Compound  Space group  Case  Functional  Remark  Result
AlAsTe  Pca21  -  r2SCAN meta-GGA  -  electrons per atom (filled shells, Al 3p) 1.9; electrons per atom (filled shells, As 4s) 1.6; band centre from the valence band top (filled shells, As 4s) -10.93 eV; electrons per atom (filled shells, As 4p) 3.6; band centre from the valence band top (filled shells, As 4p) -3.19 eV; electrons per atom (filled shells, Te 5s) 1.7
Cs2NpO2Br4  C2/m  -  r²SCAN+rVV10  -  electron density of states mass 24 m_e; effective density of conduction states at 300 K 3e+21 per cm³; distance to the next conduction band of its spin 0.02 eV; hole density of states mass 25 m_e; effective density of valence states at 300 K 3.2e+21 per cm³; distance to the next valence band of its spin 0.17 eV
MoNiP2  P63/mmc  -  r2SCAN meta-GGA  -  mean interband ε2 from 800 to 2500 nm 26
Cs2CuZnCl6  I4/mmm  -  r²SCAN+U+rVV10  -  mean Bader charge (Cs) 0.87 e; mean Bader charge (Cu) 1.00 e; mean Bader charge (Zn) 1.21 e; mean Bader charge (Cl) -0.66 e
K3SbS4  Cmc21  121Sb Mössbauer spectrum  r²SCAN+rVV10  -  isomer shift against InSb (Sb) 2.82 mm/s; quadrupole coupling (Sb) -0.51 mm/s; field gradient Vzz (Sb) 1.16 ×10²¹ V/m²; field gradient's asymmetry (Sb) 0.90
Rb2ZnPd2O6  C2/m  -  HSE06 hybrid DFT  -  calculated least direct gap 2.99 eV; calculated band gap with spin-orbit coupling 2.97 eV
Ba2NiZnN  P4/mmm  -  r2SCAN meta-GGA  -  plasma frequency 2.64 eV; rms Fermi velocity 3.66 ×10⁵ m/s; resistivity times mean free path 28.9 ×10⁻¹⁶ Ω m²; lowest plasma frequency 2.56 eV; highest plasma frequency 2.80 eV; resistivity times mean free path along best axis 22.3 ×10⁻¹⁶ Ω m²
La2Cu3Ga2  C2/m  -  r2SCAN meta-GGA  -  permittivity at 633 nm (ε1) -6.4; permittivity at 633 nm (ε2) 14
chromium monoboride  Cmcm  -  r2SCAN meta-GGA  -  mean Bader basin volume (Cr) 8.7 Å³; mean Bader basin volume (B) 7.9 Å³
caesium heptafluoroxenate  P213  -  HSE06 hybrid DFT  -  calculated least direct gap 4.90 eV; calculated band gap with spin-orbit coupling 4.33 eV; calculated least direct gap with spin-orbit coupling 4.33 eV
CaRuSi  P4/nmm  -  r2SCAN meta-GGA  metallic, and in good metals electrons carry most of the heat  bulk over shear modulus 1.51; longitudinal sound speed 5.40 km/s; transverse sound speed 3.20 km/s; mean sound speed 3.55 km/s; Debye temperature 389 K; minimum lattice thermal conductivity 0.89 W/(m K)
LaCu3Al5  Cmcm  -  r2SCAN meta-GGA  -  unscreened plasma energy of free electrons 3.42 eV; least unscreened plasma energy over polarisations 2.45 eV; lowest plasmon 14.09 eV; plasmonic quality −ε1/ε2 at 633 nm 0.16; sunlight absorbed by an opaque piece 37 %; daylight through a 10 nm film 16 %
Sc3ZrNi2  Pmc21  -  r2SCAN meta-GGA  -  mean Bader basin volume (Sc) 12.6 Å³; mean Bader basin volume (Zr) 18.4 Å³; mean Bader basin volume (Ni) 27.8 Å³
RbScSiO4  P21/m  -  r2SCAN meta-GGA  -  distance to the next valence band 0.14 eV
Rb4CdSb2  R-3m  -  r²SCAN+rVV10  -  electrons per atom (filled shells, Sb 5p) 4.6; band centre from the valence band top (filled shells, Sb 5p) -0.67 eV
VO(SeO3)  P21/c  -  HSE06 hybrid DFT  -  calculated least direct gap 3.29 eV
ordered Rb0.5Na0.5SrBr3  R3  -  r²SCAN+rVV10  -  electrons per atom (filled shells, Rb 4p) 6.0; band centre from the valence band top (filled shells, Rb 4p) -8.74 eV; electrons per atom (filled shells, Br 4p) 5.8; band centre from the valence band top (filled shells, Br 4p) -0.76 eV
CoMnWO6  P-31c  -  HSE06 hybrid DFT  -  sizes of the largest moments within atomic spheres (Co) 2.66 μB; sizes of the largest moments within atomic spheres (Mn) 2.59 μB
Ti2Pt9Ga  P4/mmm  -  r2SCAN meta-GGA  -  elastic constant (C11) 355 GPa; elastic constant (C12) 199 GPa; elastic constant (C13) 198 GPa; elastic constant (C33) 347 GPa; elastic constant (C44) 113 GPa; elastic constant (C66) 128 GPa
Mn4InSnC2  P-6m2  -  r2SCAN meta-GGA  -  mean Bader charge (Mn) 0.85 e; mean Bader charge (In) -0.22 e; mean Bader charge (Sn) -0.34 e; mean Bader charge (C) -1.43 e
AcCrOSe2  C2/m  -  r2SCAN meta-GGA  -  states at Fermi level with spin-orbit coupling 0.08 per eV per atom
ordered YPt2Ga0.5Al0.5  P-3m1  -  r2SCAN meta-GGA  metallic, and in good metals electrons carry most of the heat  bulk over shear modulus 2.87; longitudinal sound speed 4.17 km/s; transverse sound speed 2.03 km/s; mean sound speed 2.29 km/s; Debye temperature 257 K; minimum lattice thermal conductivity 0.65 W/(m K)
Nb3PdAg  I4mm  -  r2SCAN meta-GGA  -  energy of formation -0.1 eV/atom
Hf3Sn2S8  C2/m  -  r²SCAN shifted to the HSE06 gap  -  calculated onset above band gap 0.51 eV; onset of direct absorption at 10 per μm 2.19 eV; direct absorption at 589 nm 7.6 per μm; efficiency of an ideal solar cell 0.5 μm thick by direct absorption 18.9 %